Simulation summary

| Compound | Space group | Method | Calculated smallest direct gap [eV] |
|---|---|---|---|
| Li6Mn5O10 | Cm | HSE | 2.31 |